DFT results

r²SCAN predicts that In substituting for Zn in MgZnRhO4 [Imma] (1 in 4) has a density of electronic states g(E) within roughly 0.4 eV on either side of the Fermi level of 0.350 states/eV per atom, a degree of spin polarisation around EF of -62.40 %, a net spin magnetisation per cell of 2.997 μB and a largest on-site spin moment of 0.429 μB.